DFT results

Within ωB97X-D3(BJ), the gas-phase protolysis WO2ClI + HI → WO2I2 + HCl is found to have a reacting W-Cl bond length in reactant 1 of 2.25 Å, a Mayer bond order of the reacting W-Cl bond in the first reactant of 1.09, a W partial charge in the first reactant (Hirshfeld scheme) of 0.70 e, a length of the hydrogen–iodine bond that reacts in the second reactant of 1.61 Å and a H–I Mayer bond order in the second reactant (reacting bond) of 0.99.
Within ωB97X-D3(BJ), the transition structure for formation of WH₄Cl₂ and SiH₃Cl via gas-phase ligand exchange of WH₃Cl₃ with SiH₄ (singlet pathway) is found to have a bond-breaking W···Cl distance of 2.41 Å, a Mayer bond order for the W-Cl bond being cleaved of 0.64, a bond-breaking Si···H distance of 1.72 Å, a Mayer bond order for the Si-H bond being cleaved of 0.38, an incipient W–H bond distance of 1.76 Å and a Mayer bond order between the bond-forming W and H atoms of 0.51.
Within ωB97X-D3(BJ), the pre-reaction complex of the gas-phase ligand exchange WH₂Cl₄ + AlH₃ → WH₃Cl₃ + AlH₂Cl (in the singlet electronic state) is found to have an interatomic distance R(W-Cl) for the bond cleaved during the reaction of 2.29 Å, a MBO of the W–Cl bond that breaks in the reaction of 1.17, an interatomic distance R(Al-H) for the bond cleaved during the reaction of 1.76 Å, a MBO of the Al–H bond that breaks in the reaction of 0.31, a separation of the tungsten and hydrogen atoms between which the reaction forms a bond of 1.76 Å and a MBO(W–H) for the bond formed during the reaction of 0.59.